Calculated properties

Q: What does r²SCAN give for PdTeSe2 (P2/c)?
A: The D(EF) with spin-orbit interaction is 0.50 per eV per atom.

Task: estimate the r²SCAN result for VRe (Pm-3m).
Answer: D(EF) with spin-orbit interaction 0.38 per eV per atom